First-principles data

With PBEsol + transition-state theory with r2SCAN vibrations, we obtain for Al3Hf in I4/mmm (stoichiometric crystal, D022 structure) (remark: the same calculation in r2SCAN missed its lab check on diffusion in compounds; a lower path may exist) an E_a of the formula-unit net-transport diffusivity (not tracer) at 300 °C, ∥ c of 4.65 eV, a lg(D_∥c/(cm²/s)) for net, non-tracer transport of complete formula units, T = 100 °C of -62.7, a lg(D_∥c/(cm²/s)) for net, non-tracer transport of complete formula units, T = 300 °C of -40.8 and a lg(D_∥c/(cm²/s)) for net, non-tracer transport of complete formula units, T = 400 °C of -34.7.